BiSbSTe$_{2}$, isolated sheet, strained +1% along both in-plane axes | revPBE | ionization potential 5.24 eV
Pb$_{2}$SeTe (P3m1, #156) | MACE-MPA-0 (machine-learned potential) | lowest optical phonon at the zone centre (negative if imaginary) 27.46 cm⁻¹
MgZn$_{5}$O$_{6}$ (Cm, #8), +1.2% axial strain in the [001] direction | rigid-ion Morse (force field) | energy relative to the unstrained cell 0.577 meV/atom | uniaxial stress, positive in tension 1.337 GPa
Ge2CO6 (C222), at 5 GPa | DFT (r2SCAN) | mean electron mass 0.49 electron masses
germanium(II) selenide, isolated sheet, strained -2% along both in-plane axes | DFT-PBE (remark: without LO-TO splitting) | top optical phonon 223 cm⁻¹
InGaO$_{3}$ (Cm, #8), -1.5% axial strain in the [010] direction | DFT-PBEsol | lattice constant a 12.62 Å | lattice constant b 3.182 Å | lattice constant c 6.026 Å | density 6.462 g/cm³ | mean distance to the nearest neighbour 1.945 Å | shortest distance from O to its first shell of neighbours 1.853 Å
rubidium niobate (Pm, #6), lattice fixed to that of KNbO$_{3}$ | DFT-PBEsol | lowest optical phonon at the zone centre (negative if imaginary) -30.85 cm⁻¹ | mean electronic relative permittivity 5.818 | long-wavelength refractive index (mean over directions) 2.412
gold monofluoride (I4/mmm, #139) | LDA (VWN) | density of states within about 0.2 eV of the Fermi level 1.001 states/eV per atom | mean Fermi velocity 2.036 10⁵ m/s